Computed values

| Formula | Space group | Case | Theory | Remark | Result |
|---|---|---|---|---|---|
| Si(100)-(2×1), with one Cl on each dimer atom | - | C atom (in C4H10Al; bonded to 3 H and C; one of 2 alike) of reacted AlEt3 (split into C4H10AlCl (with Cl from the slab, with no bond to the surface) and C2H5 (on Si)), coverage 0.85 per nm² | PBEsol ΔSCF on r2SCAN+rVV10 geometries | its lab check passed, but had no case like this; other products may be lower | C 1s BE (vs. E_vac of the adsorbate-free surface, one-point calibration to experiment) 289.43 eV |
| Ru (ruthenium) | P6₃/mmc | γ-line for a rigid shift of 1/3[11̄00] on the (0001) plane, εxx = εyy = −2%, with x and y in the plane | PBEsol on r2SCAN geometries | not checked against measurements | unstable stacking fault energy γ_usf with relaxation only normal to the slip plane 1023 mJ/m²; generalised stacking fault energy at complete slip, with relaxation restricted to the normal direction 595 mJ/m² |
| InGaZnO₄ in a low-density amorphous state at 5.24 g/cm³ | - | O atom (bonded to 1 Ga and 3 Zn; 2.77 Å from the defect) at an O vacancy holding one H (charge +1; as H on metal; the missing O was bonded to 1 In, 1 Ga and 1 Zn; nearest metals Ga at 1.5 Å, Zn at 2.4 Å, In at 3.3 Å, Zn at 3.4 Å and Zn at 3.4 Å) | LAK on r2SCAN geometries | such values missed their lab check; a learned potential made the glass | electric quadrupole coupling constant C_Q of the O-17 nucleus -1.41 MHz |
| amorphous SiO2 with 4.1 OH per nm² | - | inhibitor layer of (diethylamino)trimethylsilane (bound by SiMe3(NEt2) + H* → SiC3H9* + C4H11N), 1.45 nm² cell | optB88-vdW//r2SCAN+rVV10 | r2SCAN+rVV10 missed its lab check on layers' densities and losses; one patch of a glass that a learned potential made; the slab has a lower form | mean reaction energy of the molecules added between 0 and 0.7 per nm² -1.14 eV; mean reaction energy of the molecules added between 0.7 and 1.4 per nm² -1.20 eV; mean reaction energy of the molecules added between 1.4 and 2.1 per nm² -0.90 eV; mean reaction energy of the molecules added between 2.1 and 2.8 per nm² -0.81 eV; mean reaction energy of the molecules added between 2.8 and 3.4 per nm² -0.54 eV |
| wurtzite Al0.75Sc0.25N with Si on 6.25% of the cation sites and compensating vacancies on 2.08% of the cation sites | - | (0001) film at +1% biaxial strain, one quasi-random Al32Sc12Si3N48 cell | r2SCAN+rVV10 | - | crystallographic density 3.317 g/cm³; effective polar-mode frequency perpendicular to the c-axis 606 cm^-1; effective frequency of polar phonons polarised along c 494 cm^-1 |
| Al2Me6 adsorbed on hydroxylated α-Al2O3(0001), with 15.3 bridging OH per nm² | - | not dissociated, surface concentration 0.73E14 cm-2 | r2SCAN+rVV10 | not checked against measurements; partly dissociated, with a bond stretched by over 18% | E_ads (negative for stable adsorption) -1.37 eV |
| reaction Mo(acac)* + H* → Mo* + Hacac* on Mo(321) | - | Hacac: acetylacetone (enol), acac: acetylacetonate | optB88-vdW//rev-vdW-DF2 | this method puts whole depositions too far uphill | reaction energy relative to isolated adsorbed species, without coadsorbate interactions 1.21 eV |
| gas-phase reaction SeMe(OiPr) → SeMe + OiPr | - | - | r2SCAN-D4//PBE0-D3(BJ) | not checked against measurements | bond dissociation enthalpy at 298 K 210.8 kJ mol⁻¹ |
| [Ca(H₂O)₉]²⁺ + C₂H₆O₇P₂²⁻ = [Ca(C₂H₆O₇P₂)(H₂O)₅] + 4 H₂O (aqueous) | - | ligand, in any protonation state: 1-hydroxyethane-1,1-diphosphonate | ωB97M-V/SMD//B3LYP-D4 with no outer waters | this method missed its lab check; the method's mean absolute error on like measurements is 8.1 log units | log₁₀ K_bind (25 °C) 14.6; standard Gibbs free energy change for the reaction at 25 °C -83.1 kJ mol⁻¹ |
| isolated Sc⁰–Cs⁰ atom pair | - | lowest state found, E(AB) − E(A) − E(B) | scalar-relativistic CCSD(T) | not checked against measurements | V(r = 2.6 Å) 1.009 eV; V(r = 2.8 Å) 0.621 eV; V(r = 3 Å) 0.402 eV |
| a-InGaZnO (In:Ga:Zn = 1:1:2) | - | O atom (bonded to 1 In and 3 Zn; 3.29 Å from the defect) at interstitial H (charge +1; as a hydroxyl; nearest metals In at 2.5 Å, In at 2.6 Å, Zn at 2.7 Å, In at 2.8 Å and Zn at 2.8 Å) | LAK on r2SCAN geometries | such values missed their lab check; a learned potential made the glass | electric quadrupole coupling constant C_Q of the O-17 nucleus 3.83 MHz |
| bare Ru(0001) as against amorphous HfO₂ with 6.7 × 10¹⁴ OH/cm² | - | initial uptake of (cyclopentadienyl)tris(dimethylamido)hafnium after the inhibitor 3-hexyne (100 Pa; a layer with a one-molecule gap in each cell wherever it stays), P_prec = 10 Pa | transition-state theory on r2SCAN+rVV10 (no better than guessing on published processes) | this method missed its lab check on sticking probabilities; first steps on ideal surfaces, not a film's selectivity; one patch of a glass that a learned potential made; this approach missed its lab check on selectivity; uptake on Ru(0001) is rough | base-10 logarithm of the uptake rate on Ru(0001) relative to HfO₂ at 150 °C -12.4; base-10 logarithm of the uptake rate on Ru(0001) relative to HfO₂ at 250 °C -12.1; base-10 logarithm of the uptake rate on Ru(0001) relative to HfO₂ at 350 °C -11.9 |
| bare (1̄11) surface of monoclinic HfO₂ | - | surface Hf atom (bonded to 6 O, and to N of the adsorbate; 0.8 Å below the adsorbate-free surface's top heavy atom; one of 2 alike) beside intact adsorbed Hf(NEtMe)4, adsorbate coverage of 0.76 per nm² | r2SCAN on r2SCAN+rVV10 geometries | - | Bader charge on Hf in the ground state 2.62 e; Bader charge of Hf with the core hole (hole charge included) 2.74 e; initial-state Hf 4f7/2 CLS range over like atoms (max − min) 0.18 eV |
| wurtzite ZnO | P63mc | Cr on Zn's site, charge +2, spin 1, about C3v symmetry, nucleus: O with 4 Zn at 1.94 to 1.99 Å, 3.79 Å from the atom with the most spin, mean of 6 alike | HSE06 | - | smallest-magnitude principal value of the ¹⁷O hyperfine tensor -0.24 MHz; intermediate-magnitude principal value of the ¹⁷O hyperfine tensor -0.32 MHz; ¹⁷O A-tensor eigenvalue of largest magnitude -0.90 MHz; A_iso^core(¹⁷O) 0.04 MHz |
| an isolated pair of neutral H and Rb atoms | - | lowest electronic state found | scalar-relativistic r2SCAN | - | highest occupied molecular orbital (HOMO) energy at r = 2 Å -3.36 eV |
| (0001)-oriented β-Si₃N₄ with surface concentrations of 6.0 × 10¹⁴ NH₂/cm² and 6.0 × 10¹⁴ NH/cm² | - | N atom (in NH; bonded to H, and to N and Si of the surface) of reacted NH (turned into H3N2 (with NH2 from the slab, on Si)), adsorbate coverage of 0.67 per nm² | r2SCAN+rVV10 | other products may be lower | nitrogen–hydrogen bond length 1.02 Å; N–N bond length to the surface 1.43 Å; N–Si bond length to the surface 1.74 Å; vertical position with respect to the top non-H surface atom prior to adsorption 0.1 Å |
| molybdenite (molybdenum disulfide) | P6₃/mmc | molybdenum vacancy (V_{Mo}), spin state with total moment 0 μB for defect charge 0 and 1 μB for defect charge -1 | r2SCAN | the spin is unsure; may be a broken-symmetry spin state; this method missed its lab check | E(0/−1) - E_VBM 0.01 eV; E_CBM - E(0/−1) 0.98 eV |
| SrPd₂P₂ | I4/mmm | r2SCAN-relaxed structure | r2SCAN + Boltzmann transport with a constant mean free path | this method missed its lab check; the mean Hall coefficient's sign depends on the scattering that is assumed; the bands' parts of the mean Hall coefficient nearly cancel, so unequal scattering could change even its sign | ordinary Hall coefficient for B ∥ a and ωcτ ≪ 1 at 295 K (RH < 0 for electrons) 0.175 ×10⁻¹⁰ m³/C; ordinary Hall resistivity per unit field ρH/B at 295 K for weak B along c (negative for electron-like conduction) 0.227 ×10⁻¹⁰ m³/C; 295 K ordinary Hall coeff. (low field, avg. over directions, − for electrons, + for holes) 0.192 ×10⁻¹⁰ m³/C |
| Al₃O₃N in non-crystalline form | - | reaction Al-N + H2O → Al-OH + H-N of one molecule with one Al-N bond, reaction at Al having 2 Al–O and 2 Al–N bonds, cleaving a representative 1.82 Å bond to N that is 4-fold coordinated by Al at 106°, 115° and 127° to the cleaved bond | r2SCAN+rVV10 | this method missed its lab check on reaction energies; a learned potential made the glass; other bonds change too; the search is unsure in glasses with a metal; the attacked bond doesn't fully break | reaction Gibbs energy at 25 °C and 1 bar partial pressure of each gas 0.65 eV; reaction Gibbs energy at 400 °C and 1 bar partial pressure of each gas 1.33 eV; reaction Gibbs energy at 900 °C and 1 bar partial pressure of each gas 2.23 eV |
| aqueous cleavage of the Si-O bond of Si(OCH3)2(CH2OC(O)(CH2CH2CH3))-OCH3 by acid hydrolysis with H3O⁺ | - | 3 added explicit waters, c(etchant) = 1 mol/L, along the associative path | ωB97M-V/C-PCM//B3LYP-D4 | this method missed its lab check; the change with temperature is unreliable; probably too high, as the hydronium must stay beside the bond | log10(k_Eyring/s⁻¹) per bond at 80 °C with 1 mol/L etchant 0.9; log10(k_Eyring/s⁻¹) per bond at 160 °C with 1 mol/L etchant 1.1 |
| hydroxylated m-ZrO₂(1̄11) with 4.5 × 10¹⁴ bridging OH/cm² | - | tricarbonyl(trimethylenemethane)ruthenium adsorbed on a full inhibitor layer of trimethoxy(propyl)silane (bound by Si(nPr)(OMe)3 + H* → SiC5H13O2* + CH4O; 2.3 per nm²), surface cell area 1.33 nm², p = 10 Pa | transition-state theory on ωB97M-V//r2SCAN+rVV10 | not checked against measurements; with estimated vibrations | log10 of the fractional coverage of physisorbed or chemisorbed intact molecules in equilibrium with the gas at 250 °C, not counting reactions -9.1 |
| the gas-phase reaction GaF(OH)2 → GaF(OH) + OH | - | - | CCSD(T)//PBE0-D3(BJ) | not checked against measurements | bond dissociation enthalpy at 298 K 428.9 kJ mol⁻¹ |
| gaseous ZnCl2(py)⁺ | - | doublet, cation of: dichloro(pyridine)zinc | ωB97X-D3(BJ) | - | ZPE correction 2.566 eV |
| Al(OMe)3 adsorbed on bare Cu(111) | - | not dissociated, surface concentration 1.14E14 cm-2 | vdW-DF2 | the same calculation in r2SCAN+rVV10 missed its lab check; counts from the monomer, though the vapour can be largely dimers | E_ads (negative for stable adsorption) -0.86 eV |